DFT results

CaF2 [Fm-3m], O on F's site next to interstitial F, charge 0, atom: Ca with 7 F at 2.29 to 2.34 Å and 1 O at 2.67 Å, 2.7 Å from the defect by r²SCAN ΔSCF (remark: such values missed their lab check, which had only other elements; the ground state's spin is unsure) -> core-level Ca 2p binding-energy shift (relative to the perfect crystal) 0.22 eV, initial-state part of the Ca 2p shift (relative to the perfect crystal) 0.26 eV, final-state (screening) part of the Ca 2p shift (relative to the perfect crystal) -0.04 eV